First-principles data

Within r²SCAN+rVV10, Ca4Te3Se (P-4m2) is found to have a net magnetic moment μ of 0.00 μB/atom. Within r²SCAN+U, Co₃Cu₃Te₂O₁₂ (R-3, No. 148) is found to have a net magnetic moment μ of 0.00 μB/atom. Within DFT (r2SCAN), YIr2Si2 (I4/mmm) is found to have a net magnetic moment μ of 0.00 μB/atom. Within DFT (r2SCAN), Fe₆BP (P2₁/m, No. 11) is found to have a net magnetic moment μ of 1.79 μB/atom. Sn₈CoLa₄ (Pmm2, No. 25) was studied in DFT (r2SCAN), where its net magnetic moment μ equals 0.00 μB/atom. Within r²SCAN+rVV10, Cd₃Te₂Se (Imm2, No. 44) is found to have a net magnetic moment μ of 0.00 μB/atom. Within r²SCAN0, Ca₄SrO₅ (C2/m, No. 12) is found to have a net magnetic moment μ of 0.00 μB/atom. TaRuSr₂O₆ (C2/m, No. 12) was studied in DFT (r2SCAN), where its net magnetic moment μ equals 0.10 μB/atom. Within DFT (r2SCAN), As₄S₁₀ (R3c, No. 161) is found to have a net magnetic moment μ of 0.00 μB/atom. Na2Pt3Ge (R-3m) was studied in DFT (r2SCAN), where its net magnetic moment μ equals 0.00 μB/atom. RuCoEr (Imma, No. 74) was studied in DFT (r2SCAN) (remark: 4f moments left out), where its net magnetic moment μ equals 0.00 μB/atom. Within DFT-PBEsol, NbZrSi (I4/mmm, No. 139) is found to have a net magnetic moment μ of 0.00 μB/atom. ThNbC2 (R-3m) was studied in r²SCAN+rVV10, where its net magnetic moment μ equals 0.00 μB/atom. Within r²SCAN+rVV10, C₆O₂N₄F₆ (P2₁/c, No. 14) is found to have a net magnetic moment μ of 0.00 μB/atom. Sr2Nb2O7 (C2/m) was studied in DFT (r2SCAN), where its net magnetic moment μ equals 0.00 μB/atom. Hg₃MgSe₄ (I-42m, No. 121) was studied in r²SCAN+rVV10, where its net magnetic moment μ equals 0.00 μB/atom.